SnAg2Cl6 [No. 225] was studied in DFT (PBEsol), where its energy of formation equals -0.52 eV per atom.